* MgZnO2 in I4_1/amd, tetragonal: PBEsol volume 9.5 Å³ per atom
* Nb2Au in P4/nmm, tetragonal: r2SCAN volume 17.8 Å³ per atom
* MgYCuAsP in Cm, monoclinic: MACE-MPA-0 (machine-learned potential) volume 20.0 Å³ per atom
* CaCd3O4 in Pmmm: r2SCAN volume 13.2 Å³ per atom